Simulation summary

When the homogeneous gas reaction SiH(CH₃)₃ + H → Si(CH₃)₃ + H₂ (abstraction by H) is calculated with transition-state theory with Eckart tunneling on PBE0-D3(BJ)//ωB97X-D3(BJ) (remark: a lower saddle may exist), the log10 of the high-pressure-limit rate constant (cm³ molecule⁻¹ s⁻¹) at 100 °C is -10.3, the log10 of the high-pressure-limit rate constant (cm³ molecule⁻¹ s⁻¹) at 200 °C is -10.2, the log10 of the high-pressure-limit rate constant (cm³ molecule⁻¹ s⁻¹) at 300 °C is -10.2 and the log10 of the high-pressure-limit rate constant (cm³ molecule⁻¹ s⁻¹) at 400 °C is -10.1. When the reaction of SiH(CH₃)₃ with SiH₄ to form CH₃SiH(CH₃)SiH₃ and CH₄ in the gas phase is calculated with transition-state theory with Eckart tunneling on PBE0-D3(BJ)//ωB97X-D3(BJ) (remark: not checked against measurements), the log10 of the high-pressure-limit rate constant (cm³ molecule⁻¹ s⁻¹) at 100 °C is -52.9, the log10 of the high-pressure-limit rate constant (cm³ molecule⁻¹ s⁻¹) at 200 °C is -44.4, the log10 of the high-pressure-limit rate constant (cm³ molecule⁻¹ s⁻¹) at 300 °C is -38.8 and the log10 of the high-pressure-limit rate constant (cm³ molecule⁻¹ s⁻¹) at 400 °C is -34.8. We ran transition-state theory with Eckart tunneling on PW6B95-D3(BJ)//ωB97X-D3(BJ) on the gas-phase abstraction Ru(dmpd)2 + OH → Ru(CH3C(CH2)CHC(CH2)CH2)(dmpd) + H2O (dmpd: 2,4-dimethylpentadienyl) (remark: not checked against measurements; overstated, as the saddle lies below the reactants) and found that its log10 of the high-pressure-limit rate constant (cm³ molecule⁻¹ s⁻¹) at 100 °C is -11.3, its log10 of the high-pressure-limit rate constant (cm³ molecule⁻¹ s⁻¹) at 200 °C is -11.6, its log10 of the high-pressure-limit rate constant (cm³ molecule⁻¹ s⁻¹) at 300 °C is -11.8 and its log10 of the high-pressure-limit rate constant (cm³ molecule⁻¹ s⁻¹) at 400 °C is -11.9. We ran transition-state theory with Eckart tunneling on PBE0-D3(BJ)//ωB97X-D3(BJ) on the vapor-phase conversion of Co(CH₂CHCH₂)(CO)₂ into Co(CH₂CHCH₂)(SiH₂Cl)Cl(CO)₂ via SiH₂Cl₂ oxidative addition (remark: the same calculation in ωB97M-V missed its lab check on rates; may be far slower at low pressure) and found that its log10 of the high-pressure-limit rate constant (cm³ molecule⁻¹ s⁻¹) at 100 °C is -23.1, its log10 of the high-pressure-limit rate constant (cm³ molecule⁻¹ s⁻¹) at 200 °C is -21.6, its log10 of the high-pressure-limit rate constant (cm³ molecule⁻¹ s⁻¹) at 300 °C is -20.5 and its log10 of the high-pressure-limit rate constant (cm³ molecule⁻¹ s⁻¹) at 400 °C is -19.8.